Q: What does M11-L give for LiCaCoH$_{6}$ [F$\bar{4}$3m, no. 216]?
A: The mean electron mass is 0.85 electron masses.

Task: estimate the r2SCAN meta-GGA result for ilmenite-type ZnTiO3 [R-3] (+2.25% uniaxial strain along [0001]).
Answer: lattice constant a 5.047 Å, lattice constant c 14.19 Å, density 5.134 g/cm³, mean distance to the nearest neighbour 1.901 Å, shortest distance from Ti to its first shell of neighbours 1.869 Å and longest distance from Ti to its first shell of neighbours 2.097 Å
Measurements on unstrained ZnTiO3 (R-3) find a density of 5.12 g/cm³ (298 K). Measurements on unstrained ZnTiO3 (ilmenite, R-3) find a = 5.079, c = 13.927 Å.